{"formula": "baddeleyite-type HfO2", "case": "substitutional bismuth on the hafnium site (BiHf), charge 0, spin 1/2, about C1 symmetry, nucleus: O with 2 Hf at 2.06 to 2.07 Å and 1 Bi at 2.19 Å, 2.19 Å from the atom with the most spin", "xc": "hybrid DFT (HSE06)", "remark": "this charge is never the stable one", "¹⁷O hyperfine coupling (Axx + Ayy + Azz)/3 [MHz]": -16.2, "electron–nuclear dipolar coupling constant T for ¹⁷O (A∥ = A_iso + 2T) [MHz]": -13.5, "spin density integrated over the atom's Voronoi cell [electrons]": 0.079, "spin-up minus spin-down s occupation in the atom's PAW sphere [electrons]": 0.002, "p-projected spin magnetization within the atom's PAW sphere [electrons]": 0.068}